| formula | symmetry | case | method | remark | E_form [eV per atom] | experimental value |
|---|---|---|---|---|---|---|
| Pb4SSe2Te | Pm | - | rev-vdW-DF2 | - | -0.52 | - |
| Hf2CSi | Pmmn | - | SCAN | doubtful: it includes the strain energy of another functional's geometry | -0.69 | - |
| MgCuW2O8 | P2 | - | optB88-vdW | doubtful: it includes the strain energy of another functional's geometry | -2.28 | - |
| Nb3MoRu4 | Pmmm | - | DFT (PBEsol) | - | -0.07 | - |
| Ti6Co16Si7 | Fm-3m | - | DFT (PBE) | - | -0.62 | - |
| cubic LaAlO3 | Pm-3m | - | PBEsol+D3(BJ) | doubtful: it includes the strain energy of another functional's geometry | -3.47 | LaAlO3 (perovskite, R-3c): formation enthalpy -1801.6 kJ/mol (298 K) |
| Ge3Ga2Se6 | R3m | - | MS2 | doubtful: it includes the strain energy of another functional's geometry | -0.29 | - |
| orthorhombic perovskite barium metaplumbate | - | C2/m symmetry prior to optimization | DFT (PBE) | - | -1.68 | - |
| In3AlSbN3 | Pmm2 | - | PET-MAD-S 1.6 (machine-learned potential) | - | -0.09 | - |
| Li4SrSe2F2 | P4/mmm | - | PBEsol+D3(BJ) | doubtful: it includes the strain energy of another functional's geometry | -1.87 | - |
| ordered Ge1.5Sn1.5N4 | Pm | - | DFT (PBEsol) | doubtful | 0.09 | - |
| CdCuO2 | P-4m2 | - | RPBE | - | -0.57 | - |
| GeV2C2Sn | P3m1 | - | SCAN | doubtful: it includes the strain energy of another functional's geometry | 0.47 | - |
| cinnabar-phase mercury selenide | - | - | PET-OMAD-S (machine-learned potential) | - | -0.12 | HgSe (α, F-43m): formation enthalpy -57.011 kJ/mol (298 K) |
| Ga3AlP3Sb | Pmm2 | - | DFT (r2SCAN) | - | -0.43 | - |
| SiO2 (silica) | C2 | - | DFT (PBEsol) | - | -2.84 | SiO2 (phase not stated): formation enthalpy -910.7 kJ/mol (298 K) |
| YZrPt4 | F-43m | - | DFT (PBEsol) | - | -0.94 | - |
| ordered PbGe0.5Sn0.5 | P-6m2 | - | DFT (r2SCAN) | - | 0.20 | - |
| AlBNSb | P3m1 | - | SevenNet-0 (machine-learned potential) | - | -0.25 | - |
| YInO3 (yttrium indium oxide) | R32 | - | r2SCAN+rVV10 | doubtful: it includes the strain energy of another functional's geometry | -2.90 | - |
| WSTe | P-6m2 | - | LAK | doubtful: it includes the strain energy of another functional's geometry | -0.28 | - |
| Mn3Co3Ga2 | P-4m2 | - | DFT (PBE) | doubtful: it includes the strain energy of another functional's geometry | -0.04 | - |
| WSnS4 | Imma | - | DFT (PBEsol) | - | -0.48 | - |
| K3LiMn2F8 | P-3m1 | - | PBE+U | - | -2.93 | - |